Simulation summary

Calculations on a Cl atom (in Cl3Si; bonded to Si; one of 3 alike) of the adsorbed product of the step Ge-H* + SiCl4 → Ge-SiCl3* + HCl on Ge(100)-(2×1), with one H on each dimer atom (coverage 0.78 per nm²) with HSE06 ΔSCF on r2SCAN+rVV10 geometries (remark: not checked against measurements; the product may have lower forms) yield a Cl 2p3/2 XPS chemical shift referenced to the Cl atom bonded to Si in the free SiCl4 molecule of -2.41 eV. Calculations on a Cl atom (in Cl3HMoO; bonded to Mo) of the adsorbed product of the step O-MoCl4* + H2O → O-MoCl3(OH)* + HCl (earlier: MoCl5 binds at O-H and loses Cl as HCl) on hydroxylated monoclinic HfO2(-111) surface (2.3 terminal OH/nm², 2.3 bridging OH/nm²) (coverage 0.76 per nm²) with PBEsol ΔSCF on r2SCAN+rVV10 geometries (remark: not checked against measurements; the product may have lower forms) yield a Cl 2p3/2 XPS chemical shift referenced to the Cl atom bonded to H in the free HCl molecule of -3.70 eV. Calculations on a Cl atom (bonded to 2 F, and to O of the surface) of intact adsorbed ClF3 on hydroxylated monoclinic ZrO2(-111), with 4.5 bridging OH per nm² (coverage 0.75 per nm²) with PBEsol ΔSCF on r2SCAN+rVV10 geometries (remark: not checked against measurements; at best metastable, as a reacted form is lower; less sure, as electrons probably drifted into a level that the hole pulls down) yield an E_B(Cl 2p3/2) − E_B(Cl 2p3/2 of Cl bonded to 3 F in gas-phase ClF3) of -4.61 eV. With PBEsol ΔSCF on r2SCAN+rVV10 geometries, we obtain for a Cl atom (in Cl3W; bonded to W; accepting an H bond from O; one of 3 alike) of the adsorbed product of the step O-H* + O-WCl4* → (O)2WCl3* + HCl (earlier: WCl5 binds at O-H and loses Cl as HCl) on hydroxyl-covered (0001) face of alpha-Al2O3 bearing 15.3 bridged OH groups per square nanometre (coverage 0.73 per nm²) (remark: not checked against measurements; the product may have lower forms; less sure, as electrons probably drifted into a level that the hole pulls down) a Cl 2p3/2 XPS chemical shift referenced to the Cl atom bonded to H in the free HCl molecule of -5.01 eV. With RPBE ΔSCF on r2SCAN+rVV10 geometries, we obtain for a Cl atom (bonded to W, and to Ir of the surface; one of 4 alike) of intact adsorbed WCl6 on bare (111)-oriented iridium surface (coverage 0.98 per nm²) (remark: not checked against measurements; at best metastable, as a reacted form is lower) a BE(Cl 2p3/2) + Φ(adsorbate-free surface) − BE(Cl 2p3/2, Cl bonded to W in WCl6 gas) of -1.99 eV. Calculations on a Cl atom (in Cl3Ti; bonded to Ti) of the adsorbed product of the step TiCl4 → TiCl3* + Cl* on clean AlN(10-10) slab (coverage 1.08 per nm²) with PBEsol ΔSCF on r2SCAN+rVV10 geometries (remark: not checked against measurements; the product may have lower forms) yield a Cl 2p3/2 XPS chemical shift referenced to the Cl atom bonded to Ti in the free TiCl4 molecule of -2.98 eV. Calculations on a Cl atom (bonded to Ti, and to Ti of the surface; accepting an H bond from O; one of 2 alike) of intact adsorbed TiCl4 on (001)-oriented anatase TiO2 after surface hydroxylation (4.7 × 10¹⁴ terminal OH groups/cm²) (coverage 0.78 per nm²) with HSE06 ΔSCF on r2SCAN+rVV10 geometries (remark: not checked against measurements; the real surface's full reconstruction is left out; a bond of the surface opens) yield a Cl 2p3/2 XPS chemical shift referenced to the Cl atom bonded to Ti in the free TiCl4 molecule of -1.30 eV. With PBEsol ΔSCF on r2SCAN+rVV10 geometries, we obtain for a Cl atom (bonded to Si, and to Ta of the surface; Cl-Si 2.28 Å, Cl-surface Ta 2.62 Å; one of 2 alike) of intact adsorbed Si2Cl6 on clean, distorted cubic TaN(100) surface (coverage 0.65 per nm²) (remark: not checked against measurements; the thin slab distorts; the surface is metastable, as it has a lower form; partly dissociated, with a bond stretched by over 18%; the slab is probably too thin, so it may be 0.4 eV off) a BE(Cl 2p3/2) + Φ(adsorbate-free surface) − BE(Cl 2p3/2, Cl bonded to Si in Si2Cl6 gas) of -3.08 eV. Calculations on a Cl atom (in Cl2Ti; bonded to Ti, and to W of the surface; one of 2 alike) of the adsorbed product of the step TiCl3* → TiCl2* + Cl* (earlier: TiCl4 dissociates at its bond to Cl) on bare W(110) (coverage 0.88 per nm²) with PBEsol ΔSCF on r2SCAN+rVV10 geometries (remark: not checked against measurements; the product may have lower forms) yield a BE(Cl 2p3/2) + Φ(adsorbate-free surface) − BE(Cl 2p3/2, Cl bonded to Ti in TiCl4 gas) of -2.15 eV. With RPBE ΔSCF on r2SCAN+rVV10 geometries, we obtain for a Cl atom (bonded to Al, and to Ni of the surface) of intact adsorbed AlMeCl2 on clean (010)-oriented NiSi surface (Pnma convention, b shorter than a and c) (coverage 0.89 per nm²) (remark: not checked against measurements; the thin slab distorts; the surface is metastable, as it has a lower form; at best metastable, as a reacted form is lower) a core-level Cl 2p3/2 binding-energy shift (relative to Cl bonded to Al in gaseous AlMeCl2, after adding the adsorbate-free surface's work function) of -2.31 eV. With HSE06 ΔSCF on r2SCAN+rVV10 geometries, we obtain for a Cl atom (bonded to Si; accepting an H bond from O; one of 2 alike) of intact adsorbed SiCl2 on trimethylsilylated α-cristobalite SiO2(101) (2.4 OSiMe3/nm², 2.4 OH/nm²) (coverage 0.61 per nm²) (remark: not checked against measurements; one of several forms of this termination; at best metastable, as a reacted form is lower) a Cl 2p3/2 XPS chemical shift referenced to the Cl atom bonded to Si in the free SiCl2 molecule of -2.28 eV. Calculations on a Cl atom (bonded to Si, and to Rh of the surface; one of 2 alike) of intact adsorbed SiMe2Cl2 on bare (111)-oriented rhodium surface (coverage 1.01 per nm²) with PBEsol ΔSCF on r2SCAN+rVV10 geometries (remark: not checked against measurements; at best metastable, as a reacted form is lower) yield a core-level Cl 2p3/2 binding-energy shift (relative to Cl bonded to Si in gaseous SiMe2Cl2, after adding the adsorbate-free surface's work function) of -0.54 eV.